Task: estimate the PET-MAD, by classical dynamics at 300 K result for Ca4Ge6Pd7 [Im-3m] (temperature: 1200).
Answer: linear expansion coefficient α at room temperature from uMLIP molecular dynamics 27.3 ppm/K

Task: estimate the PET-OMat, by classical dynamics at 300 K result for CuZr [Pm-3m] (temperature: 1200).
Answer: linear expansion coefficient α at room temperature from uMLIP molecular dynamics 12.4 ppm/K

Task: estimate the PET-MAD, by classical dynamics at 300 K result for InK2P2Rb [Ibam] (temperature: 800).
Answer: linear expansion coefficient α at room temperature from uMLIP molecular dynamics 24.4 ppm/K

Q: What does PET-OMat, by classical dynamics at 300 K give for Tl7Tm [Fm-3m] (temperature: 800)?
A: The linear expansion coefficient α at room temperature from uMLIP molecular dynamics is 40.3 ppm/K.